Computed values

We ran LDA on ordered ZrNbFe<sub>2</sub>As<sub>1.5</sub>P<sub>0.5</sub> (Pm) (remark: doubtful: it includes the strain energy of another functional's geometry) and found that its energy relative to the composition-weighted average of ZrNbFe<sub>2</sub>P<sub>2</sub> and ZrNbFe<sub>2</sub>As<sub>2</sub> in their Pmn21 forms is 3.925 meV per atom.

We ran MS0 on AsFe<sub>2</sub>NbPZr (Pmn2<sub>1</sub>) (remark: doubtful: it includes the strain energy of another functional's geometry) and found that its energy relative to the composition-weighted average of ZrNbFe<sub>2</sub>P<sub>2</sub> and ZrNbFe<sub>2</sub>As<sub>2</sub> in their Pmn21 forms is 8.004 meV per atom.